compound, space group, case, functional, remark, result
bcc columbium, -, substitutional Ge atom (GeNb), DFT (PBEsol), this method missed its lab check, isotropic elastic dipole (positive for lattice expansion) -4.1 eV
cubic diamond (carbon), -, "substitutional Be atom (BeC), most stable configuration of each charge state", DD-r²SCAN, -, "one third of the trace of the isotropic elastic dipole tensor, Tr(P)/3, in the -2 charge state with the Fermi energy at the valence-band edge (positive if the defect expands the lattice) 11.9 eV"
B1 magnesium monoxide, -, "H in an interstitial position (H_i), lowest-energy structure on the migration pathway", DFT (PBEsol), not checked against measurements, "one third of the trace of the isotropic elastic dipole tensor, Tr(P)/3, in the -1 charge state with the Fermi energy at the valence-band edge (positive if the defect expands the lattice) 11.1 eV"
face-centered cubic aluminium, -, substitutional Mg atom (MgAl), RPBE, the same calculation in PBEsol missed its lab check, isotropic elastic dipole (positive for lattice expansion) 2.6 eV
CsCl-type ruthenium monoaluminide, -, Sb dopant on an Al site (SbAl), RPBE, not checked against measurements, isotropic elastic dipole (positive for lattice expansion) 7.8 eV
CaF2-type cobalt disilicide, -, Cd dopant on a Co site (CdCo), DFT (PBEsol), not checked against measurements, isotropic elastic dipole (positive for lattice expansion) 18.9 eV
3C-SiC, F-43m, "Co on Si's site, in its lowest form at each charge", DD-r²SCAN, not checked against measurements, "one third of the trace of the isotropic elastic dipole tensor, Tr(P)/3, in the +1 charge state with the Fermi energy at the valence-band edge (positive if the defect expands the lattice) -0.9 eV"
cubic molybdenum, "Im-3m, #229", substitutional Si atom (SiMo), RPBE, the same calculation in PBEsol missed its lab check, isotropic elastic dipole (positive for lattice expansion) -5.4 eV